Calculations on Mg5IrPt4 (P4/mmm) with r2SCAN meta-GGA yield a main component Vzz of the EFG tensor at Ir of 3.24 ×10²¹ V/m², an electric field gradient asymmetry η at the iridium nucleus of 0.00, an Ir NQCC (absolute value) of 63.8 MHz and a highest nuclear quadrupole resonance frequency of iridium of 31.9 MHz.